[HSE06+D3(BJ)] an O vacancy near the interface of amorphous HfO2 on monolayer WS2, 5.2 Å into the amorphous HfO2 from interface 1, at a site bonded to 4 Hf (remark: one site in one model; one charge is only metastable; this method missed its lab check): transition level above valence band of monolayer WS2 (+1/0) = 2.14 eV, transition level below conduction band of monolayer WS2 (+1/0) = -0.07 eV, transition level above valence band of amorphous HfO2 (+1/0) = 3.44 eV, transition level below conduction band of amorphous HfO2 (+1/0) = 2.12 eV